r2SCAN meta-GGA predicts that ZnMn3O4 (P21) has a formation energy per atom of -1.8 eV atom⁻¹. r2SCAN+rVV10 predicts that SrNi3Zn5 (Cmcm) (no spin) has a formation energy per atom of -0.1 eV atom⁻¹. r2SCAN+rVV10 predicts that K2Te5 (Cmce, orthorhombic) has a formation energy per atom of -0.6 eV atom⁻¹. r2SCAN meta-GGA gives GdLuOsPt (F-43m, cubic) a formation energy per atom of -0.7 eV atom⁻¹. r2SCAN+rVV10 predicts that Sr(ClO3)2 (strontium chlorate) (Fdd2, orthorhombic) has a formation energy per atom of -0.8 eV atom⁻¹. Experiment gives it a formation enthalpy of -766 kJ/mol (single crystal, 298 K). r2SCAN+rVV10 gives Ba2HgBi6 (Fm-3m, cubic) a formation energy per atom of -0.4 eV atom⁻¹. r2SCAN+U gives LiMnBO3 (lithium manganese borate) (P-1, triclinic) a formation energy per atom of -2.4 eV atom⁻¹. HSE06 hybrid DFT gives GaTiTaO6 (P42nm, tetragonal) a formation energy per atom of -2.7 eV atom⁻¹. r2SCAN meta-GGA gives BaCuCrTe3 (Cmcm, orthorhombic) a formation energy per atom of -0.9 eV atom⁻¹. GGA-PBE gives BaVNiAs2 (P4/nmm) a formation energy per atom of -0.7 eV atom⁻¹. r2SCAN meta-GGA predicts that Cd2GaSi2As5 (C2, monoclinic) has a formation energy per atom of -0.2 eV atom⁻¹. r2SCAN+rVV10 gives ZrSnS4 (P2/m, monoclinic) a formation energy per atom of -1.1 eV atom⁻¹.